Y2Fe3Si (space group P6_3/mmc); GGA-PBEsol; transverse speed of sound in a polycrystal 3.105 km/s; elastic Debye temperature 415.3 K